DFT results

β-tellurium(VI) oxide, -3% biaxial strain in the (11-20) plane / DFT-r2SCAN / softest optical mode frequency at q = 0 (negative if unstable) 223.8 cm-1 / mean electronic dielectric constant ε_∞ 4.409 / n_avg (long-wavelength limit, mean over directions) 2.100
NaInTiF6 (space group P312) / HISS / softest optical mode frequency at q = 0 (negative if unstable) 44.25 cm-1